At the r2SCAN level, Nb5CrRu10B4 in P4/m shows an absolute value of the nuclear quadrupole coupling constant of boron of 0.121 MHz and a highest-frequency B NQR line of 0.069 MHz.

According to r2SCAN, Hf8Al in I4/mmm has an average imaginary part of the interband relative permittivity (800–2500 nm) of 56.

At the r²SCAN+rVV10 level, Cs11Tl6Cl29 (cesium thallium chloride) in C2/m, no. 12 shows a minimum thallium–chlorine bond distance d_min of 2.48 Å and a minimum cesium–chlorine bond distance d_min of 3.41 Å.

At the r²SCAN+rVV10 level, KNaCl2 (potassium sodium chloride) in R-3m, no. 166 shows an electron band mass of 0.43 m_e.